DFT results

Calculations on SiO2 in I41/amd, no. 141 with PBE+D3(BJ) yield a relative energy E_rel (reference: C2 structure) of 76.69 meV/atom.